DFT results

formula & symmetry & method & bulk modulus [GPa] \\
\hline
Mg2TiGeO6 & C2/m & SevenNet-l3i5 (machine-learned potential) & 155 \\
AlGaO2Cl2 & Pmm2 & rVV10 & 49 \\
Zn-Al compound Zn$_3$Al & C2/m & HISS & 73 \\
hafnium vanadium carbide (HfV$_2$C$_3$) & P$\bar{3}$m1 & SevenNet-l3i5 (machine-learned potential) & 289 \\
ordered Mg$_{0.5}$Cd$_{0.5}$F$_2$ & I4$_1$md & PET-MAD-S 1.6 (machine-learned potential) & 91 \\
Nb-Ni compound Nb$_3$Ni & Pm$\bar{3}$n & HISS & 205 \\
InGa$_5$NPSb$_4$ & Pmm2 & PET-OMat-S (machine-learned potential) & 54 \\
LaSeO3Cl & P21/m & LDA & 41 \\
ZrAuAl & P63mc & PET-OMat-S (machine-learned potential) & 117 \\
MgScIrNi & F-43m & HSE06 & 136 \\
NbWSiP & Imm2 & PBEsol & 215 \\
BaSb$_2$B$_2$O$_7$ & R32 & PBEsol & 82 \\
Ca-In-Ni compound Ca$_2$InNi$_2$ & Immm & PET-OMat-S (machine-learned potential) & 58 \\
palladium aluminum selenide (PdAl$_2$Se$_4$) & I$\bar{4}$2m & PBEsol & 40 \\
Ga$_4$Se$_3$S$_2$ & C2/m & MACE-MPA-0 (machine-learned potential) & 48 \\
titanium molybdenum vanadium silicide (TiMo$_2$VSi$_4$) & Pmm2 & PET-MAD-S 1.6 (machine-learned potential) & 173 \\